Simulation summary

formula & symmetry & method & result \\
\hline
tetragonal KBa2CuO2Cl3 & #123 & DFT (r2SCAN) & calculated density 4.11 g/cm³; E_compound − E_competing phases 49 meV/atom; atomization energy per atom 4.32 eV atom⁻¹ \\
orthorhombic Li2MnO2 & #71 & r2SCAN+rVV10 & calculated density 3.46 g/cm³; E_compound − E_competing phases 17 meV/atom; atomization energy per atom 4.46 eV atom⁻¹ \\
tetragonal VMn2 & #139 & DFT (r2SCAN) & calculated density 6.36 g/cm³; E_compound − E_competing phases -12 meV/atom; atomization energy per atom 3.87 eV atom⁻¹; D(EF) 0.47 per eV per atom \\
tetragonal Ba3Np2Hf2O13 & #139 & DFT (r2SCAN) & calculated density 8.22 g/cm³; E_compound − E_competing phases 122 meV/atom; atomization energy per atom 6.56 eV atom⁻¹ \\